DFT results

Ca4Bi2Te (I-42d), 300 K by r2SCAN+rVV10 => frequency below which heat is carried in 100 nm grains (50%) 39 cm-1, frequency below which heat is carried in 100 nm grains (90%) 78 cm-1
CuZnF4 (C2/c), at 300 K by r2SCAN => frequency below which heat is carried in 100 nm grains (50%) 66 cm-1, frequency below which heat is carried in 100 nm grains (90%) 257 cm-1
AlPTe4 (P-42c), 300 K by r2SCAN+rVV10 => frequency below which heat is carried in 100 nm grains (50%) 28 cm-1, frequency below which heat is carried in 100 nm grains (90%) 110 cm-1
Mg2CdTe3 (Cc), at 300 K by r2SCAN+rVV10 => frequency below which heat is carried in 100 nm grains (50%) 34 cm-1, frequency below which heat is carried in 100 nm grains (90%) 82 cm-1
Sc3IrO6 (R-3), at 600 K by r2SCAN => frequency below which heat is carried in 100 nm grains (50%) 80 cm-1, frequency below which heat is carried in 100 nm grains (90%) 268 cm-1
La2Br5 (P21/m), 300 K by r2SCAN+rVV10 => frequency below which heat is carried in 100 nm grains (50%) 38 cm-1, frequency below which heat is carried in 100 nm grains (90%) 103 cm-1
AuIrS2 (R-3m), at 300 K by r2SCAN => frequency below which heat is carried in 100 nm grains (50%) 93 cm-1, frequency below which heat is carried in 100 nm grains (90%) 160 cm-1
barium manganese trioxide (P63cm), 300 K by r2SCAN+U => frequency below which heat is carried in 100 nm grains (50%) 230 cm-1, frequency below which heat is carried in 100 nm grains (90%) 427 cm-1
Sr2ZnSi2O7 (P-421m), at 600 K by r2SCAN => frequency below which heat is carried in 100 nm grains (50%) 56 cm-1, frequency below which heat is carried in 100 nm grains (90%) 267 cm-1
AuSbSe (Cm), 300 K by r2SCAN+rVV10 => frequency below which heat is carried in 100 nm grains (50%) 46 cm-1, frequency below which heat is carried in 100 nm grains (90%) 73 cm-1
NaDySe2 (R-3m), 600 K by r2SCAN+rVV10 => frequency below which heat is carried in 100 nm grains (50%) 68 cm-1, frequency below which heat is carried in 100 nm grains (90%) 139 cm-1
AgCuGa2Se4 (I-4), 300 K by r2SCAN => frequency below which heat is carried in 100 nm grains (50%) 39 cm-1, frequency below which heat is carried in 100 nm grains (90%) 103 cm-1
Rb2Th2S5 (Cmce), at 600 K by r2SCAN+rVV10 => frequency below which heat is carried in 100 nm grains (50%) 37 cm-1, frequency below which heat is carried in 100 nm grains (90%) 130 cm-1
ordered FeSe1.5S0.5 (Pm), 600 K by r2SCAN => frequency below which heat is carried in 100 nm grains (50%) 124 cm-1, frequency below which heat is carried in 100 nm grains (90%) 220 cm-1
ordered Mg0.75Cd0.25O (Pmn21), 300 K by r2SCAN => frequency below which heat is carried in 100 nm grains (50%) 170 cm-1, frequency below which heat is carried in 100 nm grains (90%) 311 cm-1
SrCuP2O7 (P21/c), 300 K by r2SCAN => frequency below which heat is carried in 100 nm grains (50%) 62 cm-1, frequency below which heat is carried in 100 nm grains (90%) 181 cm-1
GaCrS3 (C2/c), 300 K by r2SCAN => frequency below which heat is carried in 100 nm grains (50%) 62 cm-1, frequency below which heat is carried in 100 nm grains (90%) 170 cm-1
LaCrSbO6 (Cc), at 600 K by r2SCAN+U => frequency below which heat is carried in 100 nm grains (50%) 68 cm-1, frequency below which heat is carried in 100 nm grains (90%) 282 cm-1
scandium sesquitelluride (P-31c), 300 K by r2SCAN+rVV10 => frequency below which heat is carried in 100 nm grains (50%) 45 cm-1, frequency below which heat is carried in 100 nm grains (90%) 98 cm-1
Ba3CoSb2O9 (P-3m1), at 300 K by r2SCAN+U => frequency below which heat is carried in 100 nm grains (50%) 80 cm-1, frequency below which heat is carried in 100 nm grains (90%) 293 cm-1
La2OSe2 (P21/c), at 300 K by r2SCAN => frequency below which heat is carried in 100 nm grains (50%) 47 cm-1, frequency below which heat is carried in 100 nm grains (90%) 130 cm-1
ZrRuTe (F-43m), at 600 K by r2SCAN => frequency below which heat is carried in 100 nm grains (50%) 102 cm-1, frequency below which heat is carried in 100 nm grains (90%) 169 cm-1
Ba2VS3F2 (Pnma), 300 K by r2SCAN => frequency below which heat is carried in 100 nm grains (50%) 50 cm-1, frequency below which heat is carried in 100 nm grains (90%) 198 cm-1
K3BaCu7S6 (C2/m), 300 K by r2SCAN => frequency below which heat is carried in 100 nm grains (50%) 36 cm-1, frequency below which heat is carried in 100 nm grains (90%) 90 cm-1
Ba3LaS4 (P2/c), 300 K by r2SCAN+rVV10 => frequency below which heat is carried in 100 nm grains (50%) 57 cm-1, frequency below which heat is carried in 100 nm grains (90%) 83 cm-1
Mg2SeS (P-4m2), at 300 K by r2SCAN => frequency below which heat is carried in 100 nm grains (50%) 79 cm-1, frequency below which heat is carried in 100 nm grains (90%) 160 cm-1
rock salt aluminium nitride, 300 K by r2SCAN => frequency below which heat is carried in 100 nm grains (50%) 331 cm-1, frequency below which heat is carried in 100 nm grains (90%) 518 cm-1
KNaEuNbO5 (P4/nmm), 300 K by r2SCAN => frequency below which heat is carried in 100 nm grains (50%) 63 cm-1, frequency below which heat is carried in 100 nm grains (90%) 344 cm-1
O'3-NaNiO2 (C2/m), at 600 K by r2SCAN+U => frequency below which heat is carried in 100 nm grains (50%) 167 cm-1, frequency below which heat is carried in 100 nm grains (90%) 364 cm-1
SrZrGeO5 (C2/c), 300 K by r2SCAN => frequency below which heat is carried in 100 nm grains (50%) 117 cm-1, frequency below which heat is carried in 100 nm grains (90%) 554 cm-1
LiHoW2O8 (P2/c), at 300 K by r2SCAN => frequency below which heat is carried in 100 nm grains (50%) 74 cm-1, frequency below which heat is carried in 100 nm grains (90%) 516 cm-1
MnTi2GeO6 (R3), at 300 K by r2SCAN+U => frequency below which heat is carried in 100 nm grains (50%) 73 cm-1, frequency below which heat is carried in 100 nm grains (90%) 292 cm-1